With r2SCAN+rVV10, we obtain for orthorhombic YF<sub>3</sub> a theoretical density of 5.12 g/cm3, an E<sub>compound</sub> − E<sub>competing</sub> phases of -1084 meV/atom and an E<sub>coh</sub> of 6.29 eV atom⁻¹. In experiments on it, the density is 5.069 g/cm³ (orthorhombic YF3 type, X-ray density, X-ray diffraction) and the cohesive energy is 6.14 eV per atom (heats of formation).
Calculations on CuZn2AlS4 (Pc) with r2SCAN meta-GGA yield a theoretical density of 3.82 g/cm3, an E<sub>compound</sub> − E<sub>competing</sub> phases of 6 meV/atom and an E<sub>coh</sub> of 3.75 eV atom⁻¹.
Calculations on hexagonal ZnMoN<sub>2</sub> (P6<sub>3</sub>mc, no. 186) with r2SCAN meta-GGA yield a theoretical density of 7.49 g/cm3, an E<sub>compound</sub> − E<sub>competing</sub> phases of 8 meV/atom and an E<sub>coh</sub> of 4.60 eV atom⁻¹.
With r2SCAN+rVV10, we obtain for trigonal RaAc<sub>11</sub>Sb<sub>4</sub>Te<sub>8</sub> (P-3m1, no. 164) a theoretical density of 7.64 g/cm3, an E<sub>compound</sub> − E<sub>competing</sub> phases of 15 meV/atom, an E<sub>coh</sub> of 4.85 eV atom⁻¹ and a DOS at E<sub>F</sub> of 0.48 per eV per atom.
With r2SCAN+U+rVV10, we obtain for triclinic Mo<sub>9</sub>O<sub>23</sub>F<sub>8</sub> (P1, no. 1) a theoretical density of 4.04 g/cm3 and an E<sub>compound</sub> − E<sub>competing</sub> phases of 53 meV/atom.
With r2SCAN meta-GGA, we obtain for monoclinic SnIrBr<sub>5</sub> (P2<sub>1</sub>/c, no. 14) (non-spin-polarized) a theoretical density of 4.86 g/cm3 and an E<sub>coh</sub> of 3.04 eV atom⁻¹.
Calculations on monoclinic Sr<sub>3</sub>Ir<sub>5</sub>Te<sub>13</sub> (C2/m, no. 12) with DFT (PBEsol) yield a theoretical density of 8.21 g/cm3, an E<sub>compound</sub> − E<sub>competing</sub> phases of 97 meV/atom and a DOS at E<sub>F</sub> of 0.50 per eV per atom.
Calculations on orthorhombic Ba<sub>5</sub>IrPtIn (Ima2, no. 46) with r2SCAN meta-GGA yield a theoretical density of 6.70 g/cm3, an E<sub>compound</sub> − E<sub>competing</sub> phases of 14 meV/atom, an E<sub>coh</sub> of 3.68 eV atom⁻¹ and a DOS at E<sub>F</sub> of 0.29 per eV per atom.
With r2SCAN+rVV10, we obtain for cinnabar (HgS) (P3221) a theoretical density of 8.11 g/cm3, an E<sub>compound</sub> − E<sub>competing</sub> phases of -158 meV/atom and an E<sub>coh</sub> of 2.15 eV atom⁻¹. In experiments on it, the density is 8.1 g/cm³ (cinnabar). In experiments on HgS (phase not stated), the cohesive energy is 398.3 kJ/mol (298 K).
Calculations on Ac4SiP2Se (P4/mmm) with r2SCAN+rVV10 yield a theoretical density of 7.03 g/cm3, an E<sub>compound</sub> − E<sub>competing</sub> phases of 34 meV/atom, an E<sub>coh</sub> of 5.35 eV atom⁻¹ and a DOS at E<sub>F</sub> of 0.17 per eV per atom.
With r2SCAN meta-GGA, we obtain for trigonal NaScZr<sub>2</sub>B<sub>5</sub> (P-3m1, no. 164) a theoretical density of 4.26 g/cm3, an E<sub>compound</sub> − E<sub>competing</sub> phases of 45 meV/atom, an E<sub>coh</sub> of 6.09 eV atom⁻¹ and a DOS at E<sub>F</sub> of 0.26 per eV per atom.
With r2SCAN meta-GGA, we obtain for Mn2Ni3Ga (C2/m) a theoretical density of 8.10 g/cm3, an E<sub>compound</sub> − E<sub>competing</sub> phases of 16 meV/atom, an E<sub>coh</sub> of 4.22 eV atom⁻¹ and a DOS at E<sub>F</sub> of 0.39 per eV per atom.
Calculations on orthorhombic BeAl<sub>2</sub>SiN<sub>4</sub> (Pmn2<sub>1</sub>, no. 31) with r2SCAN meta-GGA yield a theoretical density of 3.25 g/cm3, an E<sub>compound</sub> − E<sub>competing</sub> phases of 26 meV/atom and an E<sub>coh</sub> of 5.84 eV atom⁻¹.
With r2SCAN+rVV10, we obtain for K2Pt2In (C2/c) a theoretical density of 7.37 g/cm3, an E<sub>compound</sub> − E<sub>competing</sub> phases of 45 meV/atom, an E<sub>coh</sub> of 3.64 eV atom⁻¹ and a DOS at E<sub>F</sub> of 0.33 per eV per atom.
With r2SCAN meta-GGA, we obtain for tetragonal Pd<sub>5</sub>HgP (P4/mmm, no. 123) a theoretical density of 11.57 g/cm3, an E<sub>compound</sub> − E<sub>competing</sub> phases of -32 meV/atom, an E<sub>coh</sub> of 3.89 eV atom⁻¹ and a DOS at E<sub>F</sub> of 0.35 per eV per atom.
With r2SCAN meta-GGA, we obtain for tetragonal TaRu<sub>2</sub> (I4/mmm, no. 139) a theoretical density of 13.79 g/cm3, an E<sub>compound</sub> − E<sub>competing</sub> phases of 248 meV/atom, an E<sub>coh</sub> of 6.96 eV atom⁻¹ and a DOS at E<sub>F</sub> of 0.89 per eV per atom.
Calculations on cubic Cd<sub>3</sub>BeTe<sub>4</sub> (P-43m, no. 215) with r2SCAN+rVV10 yield a theoretical density of 5.69 g/cm3, an E<sub>compound</sub> − E<sub>competing</sub> phases of 29 meV/atom and an E<sub>coh</sub> of 2.69 eV atom⁻¹.
Calculations on HfTaWC3 (P63mc) with r2SCAN meta-GGA yield a theoretical density of 14.34 g/cm3, an E<sub>coh</sub> of 8.10 eV atom⁻¹ and a DOS at E<sub>F</sub> of 0.345 per eV per atom.
With r2SCAN meta-GGA, we obtain for orthorhombic Pd<sub>3</sub>B (Pnma, no. 62) a theoretical density of 10.78 g/cm3, an E<sub>compound</sub> − E<sub>competing</sub> phases of -8 meV/atom, an E<sub>coh</sub> of 4.89 eV atom⁻¹ and a DOS at E<sub>F</sub> of 0.36 per eV per atom. Measurements on Pd3B (Pnma) find a density of 10.925 g/cm³ (X-ray).
Calculations on tetragonal Sr<sub>2</sub>TeF<sub>2</sub> (I4/mmm, no. 139) with r2SCAN meta-GGA yield a theoretical density of 4.96 g/cm3, an E<sub>compound</sub> − E<sub>competing</sub> phases of 16 meV/atom and an E<sub>coh</sub> of 4.87 eV atom⁻¹.
With r2SCAN meta-GGA, we obtain for monoclinic Ca<sub>7</sub>Mn<sub>16</sub>BeAs<sub>16</sub> (Cm, no. 8) a theoretical density of 4.60 g/cm3, an E<sub>compound</sub> − E<sub>competing</sub> phases of 35 meV/atom and an E<sub>coh</sub> of 3.71 eV atom⁻¹.
With r2SCAN meta-GGA, we obtain for cubic KAu<sub>3</sub>Te<sub>4</sub> (Pm-3n, no. 223) a theoretical density of 7.87 g/cm3, an E<sub>compound</sub> − E<sub>competing</sub> phases of 178 meV/atom, an E<sub>coh</sub> of 2.71 eV atom⁻¹ and a DOS at E<sub>F</sub> of 0.39 per eV per atom.
Calculations on orthorhombic HfAl<sub>2</sub> (Cmmm, no. 65) with r2SCAN meta-GGA yield a theoretical density of 7.38 g/cm3, an E<sub>compound</sub> − E<sub>competing</sub> phases of 46 meV/atom, an E<sub>coh</sub> of 5.01 eV atom⁻¹ and a DOS at E<sub>F</sub> of 0.28 per eV per atom. Measurements on HfAl2 (P63/mmc) find a density of 7.532 g/cm³ (X-ray).
Calculations on α′-FeCo with OFR2 yield a theoretical density of 8.56 g/cm3 and a DOS at E<sub>F</sub> of 0.63 per eV per atom. Measurements on it find a density of 8.2 g/cm³ (wairauite).
Calculations on monoclinic Mg<sub>10</sub>Sb<sub>2</sub>Te<sub>7</sub> (C2, no. 5) with r2SCAN+rVV10 yield a theoretical density of 3.71 g/cm3, an E<sub>compound</sub> − E<sub>competing</sub> phases of 34 meV/atom and an E<sub>coh</sub> of 3.03 eV atom⁻¹.
With r2SCAN meta-GGA, we obtain for Rb2Ge2O3 (I213) a theoretical density of 4.25 g/cm3, an E<sub>compound</sub> − E<sub>competing</sub> phases of 54 meV/atom and an E<sub>coh</sub> of 4.11 eV atom⁻¹.
With r2SCAN+rVV10, we obtain for rhombohedral BaLaTe<sub>2</sub> (R-3m, no. 166) a theoretical density of 5.86 g/cm3, an E<sub>compound</sub> − E<sub>competing</sub> phases of 28 meV/atom, an E<sub>coh</sub> of 4.82 eV atom⁻¹ and a DOS at E<sub>F</sub> of 0.51 per eV per atom.
With r2SCAN meta-GGA, we obtain for RhPt5Ge2 (Cm) a theoretical density of 16.85 g/cm3, an E<sub>coh</sub> of 5.53 eV atom⁻¹ and a DOS at E<sub>F</sub> of 0.686 per eV per atom.
With r2SCAN meta-GGA, we obtain for monoclinic MgIrO<sub>4</sub> (P2<sub>1</sub>/c, no. 14) a theoretical density of 7.18 g/cm3, an E<sub>compound</sub> − E<sub>competing</sub> phases of 53 meV/atom, an E<sub>coh</sub> of 4.82 eV atom⁻¹ and a DOS at E<sub>F</sub> of 0.10 per eV per atom.
Calculations on triclinic ThZr<sub>2</sub>O<sub>6</sub> (P-1, no. 2) with r2SCAN meta-GGA yield a theoretical density of 7.34 g/cm3, an E<sub>compound</sub> − E<sub>competing</sub> phases of 57 meV/atom and an E<sub>coh</sub> of 7.65 eV atom⁻¹.
Calculations on orthorhombic GaVSiO<sub>5</sub> (Pnma, no. 62) with r2SCAN meta-GGA yield a theoretical density of 4.14 g/cm3, an E<sub>compound</sub> − E<sub>competing</sub> phases of 19 meV/atom and an E<sub>coh</sub> of 5.89 eV atom⁻¹.
With revTPSS, we obtain for tetragonal Pt<sub>2</sub>Be<sub>2</sub>Zn (P4/mbm, no. 127) a theoretical density of 13.28 g/cm3 and a DOS at E<sub>F</sub> of 0.23 per eV per atom.